Computed values

1. tantalum mononitride (TaN) [P-62m], S at a vacancy trap on the Ta sublattice, the lowest of the inequivalent Ta sites, S next to 1 Ta and 3 N: DFT (r2SCAN) closest S-Ta contact 2.28 angstrom, closest S-N contact 2.29 angstrom, S offset from the closest perfect-lattice Ta position (a vacancy) 0.71 angstrom